DFT results

formula	symmetry	system	theory	remark	heat of formation [eV/atom]
CrNiW	Imma	-	PBEsol	-	0.02
Co$_3$Cu$_2$Ni$_3$	Pmm2	1/1 SL	r2SCAN	doubtful: it includes the strain energy of another functional's geometry	0.08
ZrIr2Sn	Cmcm	-	PBEsol	-	-0.57
AgGa$_2$HgO$_4$	P-6m2	-	r2SCAN	-	-1.37
Mg$_2$Sn$_2$Sr	I4/mmm	-	vdW-DF-cx	doubtful: it includes the strain energy of another functional's geometry	-0.50
NbPt$_2$Si$_2$Ti	Pmc2$_1$	1/1 SL	PET-OMat-S (machine-learned potential)	-	-0.92
MgPt$_2$Ta	P4/mmm	-	TPSS	-	-0.72
Y2SnGe	C2/m	4 + 4 superlattice	PET-MAD-S 1.6 (machine-learned potential)	-	-0.91